{"formula": "trigonal ordered Mg₀.₇₅Zn₀.₂₅O", "sg": "P3m1, trigonal", "case": "Au atom occupying a Zn lattice site, 1 in 4", "xc": "DFT (PBE)", "total spin magnetic moment of the cell [Bohr magnetons]": 0.998, "highest spin magnetic moment among all atomic sites [Bohr magnetons]": 0.349}
{"formula": "PbCl2-type barium iodide (010) surface", "case": "5.4 Å film", "xc": "DFT (PBE)", "VBM depth below vacuum [eV]": 6.72}
{"formula": "rhombohedral ScInO₃ (0001) surface", "sg": "R3̄, rhombohedral", "case": "9.7 Å film", "xc": "DFT (PBE)", "electron affinity (EA) [eV]": 3.41}
{"formula": "trigonal TiSiC₂", "sg": "P3m1, trigonal", "case": "Nb atom occupying a Ti lattice site (site 2 of 3), 1 in 12", "xc": "DFT (PBEsol)", "theoretical largest gap near E_F [eV]": 0.910, "theoretical gap between the highest occupied and lowest unoccupied levels [eV]": 0.000}
{"formula": "Cu3Al", "sg": "Pmmn", "case": "neutral Al vacancy, 32-atom cell", "xc": "DFT (PBEsol)", "density of electronic states g(E) within roughly 0.4 eV on either side of the Fermi level [states/eV per atom]": 0.311}
{"formula": "monoclinic NbWS₂Se₂", "sg": "Cm, monoclinic", "case": "Sb atom occupying a S lattice site (next to 2 Nb and 1 W), 1 in 12", "xc": "r²SCAN+D3(BJ)", "remark": "doubtful: the average over energy may be far from the value at the Fermi level itself, and can even change the other way", "density of electronic states g(E) within roughly 0.4 eV on either side of the Fermi level [states/eV per atom]": 0.400}
{"formula": "tetragonal WNi₄ (001) surface", "sg": "I4/m, tetragonal", "case": "7.1 Å film", "xc": "MEAM (force field)", "surface energy γ [J/m²]": 2.07}
{"formula": "trigonal GaAl₃N₃P", "sg": "P3m1, trigonal", "xc": "DFT (PBE)", "lattice parameter along the a axis [Å]": 3.310, "lattice parameter c [Å]": 11.00}
{"formula": "CSi4", "sg": "C2/m", "xc": "DFT (PBE)", "volume per atom [Å³/atom]": 14.3}
{"formula": "tetragonal Y₄P₂SeS₂", "sg": "P4̄2m, tetragonal", "xc": "PET-MAD-S 1.6 (machine-learned potential)", "formation energy from the elements [eV atom⁻¹]": -1.57}
{"formula": "trigonal Hf₃ZrS₄Se₄", "sg": "P3m1, trigonal", "case": "2D sheet, 1 layer", "xc": "PBE+D3(BJ)", "average nearest-neighbor distance ⟨d_NN⟩ [Å]": 2.590, "z_max − z_min of the atomic positions [Å]": 3.040, "lattice parameter along the a axis [Å]": 7.373}
{"formula": "Li4NH", "sg": "I41/a", "case": "(001) surface, 7.4 Å film", "xc": "DFT (PBEsol)", "electron affinity (EA) [eV]": 1.46}